- W$_4$Bi$_2$SrO$_{16}$ (space group C2/c, no. 15): r2SCAN+rVV10 formation energy -2.28 eV per atom
- Al$_2$SiTe (space group I-42d, no. 122): HSE06 hybrid DFT formation energy -0.22 eV per atom
- lithium hexahydroxostannate (Li$_2$Sn(OH)$_6$) (space group P-31m, no. 162): r2SCAN meta-GGA formation energy -1.44 eV per atom
- B2 iron monoaluminide, NSP calculation: r2SCAN meta-GGA formation energy -0.07 eV per atom; vs observed: FeAl (Pm-3m): formation enthalpy -51.1 kJ/mol (298 K)
- NiCa$_2$Si (space group R3m, no. 160): r2SCAN meta-GGA formation energy -0.46 eV per atom
- Zn$_5$Rh$_3$ (space group Cmmm, no. 65): r2SCAN meta-GGA formation energy -0.43 eV per atom
- In$_2$Ra$_3$O$_5$F$_2$ (space group I4/mmm, no. 139): r2SCAN meta-GGA formation energy -2.71 eV per atom
- NiDyGe (space group Pnma, no. 62): r2SCAN meta-GGA formation energy -0.85 eV per atom
- Sc2O3 (space group P-3m1): r2SCAN meta-GGA formation energy -3.73 eV per atom; vs observed: Sc2O3 (Mn2O3 type, Ia-3): formation enthalpy -1908.6 kJ/mol, or -3.9563 eV/atom (298 K)
- Sc3CuSi3 (space group C2/m): r2SCAN meta-GGA formation energy -0.78 eV per atom
- AgCd2GaSe4 (space group I-42m): r2SCAN+rVV10 formation energy -0.62 eV per atom
- Ru$_2$Ta (space group Pnma, no. 62): r2SCAN meta-GGA formation energy -0.32 eV per atom